Simulation summary

r2SCAN+rVV10 predicts that a free-standing fluorite-type CeO2 (Fm-3m) nanosheet with (111) faces and 5 cation layers (NH-for-O exchange at a coverage of 3 per 51 Å² on each surface) (remark: not checked against measurements; sensitive to the arrangement of H) has a magnitude of the difference between its faces' vacuum levels of 0.00 eV and a change in ionisation energy from the bare film (from the bulk band edge, mean of both faces) of -0.89 eV. PBEsol on r2SCAN+rVV10 geometries predicts that a free-standing (001) film of 6 cation layers cut from tetragonal (P42/nmc) Hf0.5Zr0.5O2 (indexed on a 3.6 × 3.6 × 5.2 Å cell, Hf and Zr in alternate planes, with 4 H2O taken up on each face per 26 Å² cell) (remark: not checked against measurements; it may have no barrier to the lower form; some molecules are loosely bound and turn easily; sensitive to the arrangement of H; only metastable) has a magnitude of the difference between its faces' vacuum levels of 0.08 eV. r2SCAN on r2SCAN+rVV10 geometries gives an unsupported monoclinic θ-Al2O3(-201) film (C2/m, 6 cation layers) (hkl for a 11.8 × 2.9 × 5.6 Å cell, 2×1 in-plane cell, +2 H2O per face per 41 Å²) (remark: not checked against measurements; sensitive to the arrangement of H) a magnitude of the difference between its faces' vacuum levels of 0.01 eV. LDA on r2SCAN+rVV10 geometries gives a (010)-oriented freestanding β-Ga2O3 (C2/m) film 7 cation layers thick (clean slab, indexed to a 12.2 × 3.0 × 5.8 Å bulk cell) (remark: not checked against measurements) a magnitude of the difference between its faces' vacuum levels of 0.00 eV.